Computed values

## rhombohedral MgCd₃S₂Se₂ (space group R3m), Ag_{Mg}, 1 of 4 replaced
r2SCAN+D4 results
remark: doubtful: the moment doesn't fit the electron count, so bands are partly filled on this k-mesh
total spin moment per cell: 0.556 Bohr magnetons
largest atomic spin magnetic moment: 0.142 Bohr magnetons

## tetragonal CuAlCl₄ (space group I4̄), Ge_{Al}, 1 of 5 replaced
PBEsol+D3(BJ) results
total spin moment per cell: 1 Bohr magnetons
largest atomic spin magnetic moment: 0.149 Bohr magnetons

## Mn4AlC2As (space group P-6m2), Zn substituting for As, 1 in 4
DFT-HSE06 results
remark: doubtful
total spin moment per cell: 49.52 Bohr magnetons

## monoclinic CsC₂O₂ (space group C2/m), Hᵢ×, 40-atom supercell
revTPSS results
total spin moment per cell: 1 Bohr magnetons
largest atomic spin magnetic moment: 0.238 Bohr magnetons

## tetragonal perovskite SrHfO₃, Co_{Hf}, 1 of 6 replaced
TASK results
remark: doubtful: the moment doesn't fit the electron count, so bands are partly filled on this k-mesh
total spin moment per cell: 4.875 Bohr magnetons
largest atomic spin magnetic moment: 3.390 Bohr magnetons

## CaSiF6 (space group R-3), neutral Si vacancy, 32-atom cell
DFT-r2SCAN results
total spin moment per cell: 4 Bohr magnetons
largest atomic spin magnetic moment: 0.656 Bohr magnetons

## brownmillerite-type Ca₂Al₂O₅, Sb_{Ca}, 1 of 8 replaced
DFT-PBEsol results
total spin moment per cell: 1 Bohr magnetons

## rhombohedral RbScIn₂Cl₆ (space group R3), Clᵢ×, 30-atom supercell
DFT (LDA) results
remark: doubtful
total spin moment per cell: 0.068 Bohr magnetons
largest atomic spin magnetic moment: 0.022 Bohr magnetons

## monoclinic Pb₂CoWO₆ (space group C2/m), Cr_{Co}, 1 of 4 replaced
r2SCAN+rVV10 results
remark: not the ground state
total spin moment per cell: 11 Bohr magnetons
largest atomic spin magnetic moment: 2.576 Bohr magnetons

## sulphotsumoite (Bi₃Te₂S), Zn_{Bi} (next to 3 Bi), Zn doping level: 5.56%
PBEsol+D3(BJ) results
remark: doubtful: the moment doesn't fit the electron count, so bands are partly filled on this k-mesh
total spin moment per cell: 0.517 Bohr magnetons
largest atomic spin magnetic moment: 0.036 Bohr magnetons

## rhombohedral LaAlO3 (space group R-3c), Nb substituting for Al, 1 in 8
DFT-PBEsol results
total spin moment per cell: 2 Bohr magnetons
largest atomic spin magnetic moment: 0.801 Bohr magnetons

## monoclinic CaMnF₅ (space group C2/c), Bi_{Ca}, 1 of 4 replaced
DFT-r2SCAN results
remark: not the ground state
total spin moment per cell: 17 Bohr magnetons
largest atomic spin magnetic moment: 3.694 Bohr magnetons